Calculated properties

clean Si(001)-2×1 whose outermost atomic layer is Sb, neutral Bi atom on Si's site, lateral cell area of 2.36 nm²; r2SCAN+rVV10 (remark: includes a rearrangement of the surface); average Bi–host bond length for Bi in the second atomic layer: 2.82 Å; mean nearest-neighbour Bi–host distance in the third atomic layer, below a dimer row: 2.62 Å; d̄(Bi–host), fourth layer, under-row site: 2.61 Å
hydrogen-terminated Si(001)-2×1 surface, in-plane strain −1.5% (positive = tensile), neutral Bi atom on Si's site, lateral cell area of 2.29 nm²; r2SCAN+rVV10; average Bi–host bond length for Bi in the second atomic layer: 2.71 Å; mean Bi–host bond length at a layer-3 site between the dimer rows: 2.65 Å; mean nearest-neighbour Bi–host distance in the third atomic layer, below a dimer row: 2.62 Å; average Bi–host bond length, fourth atomic layer, between dimer rows: 2.64 Å; d̄(Bi–host), fourth layer, under-row site: 2.59 Å; mean bond length ⟨d(Bi–host)⟩ for Bi at a site in the 6th atomic layer: 2.61 Å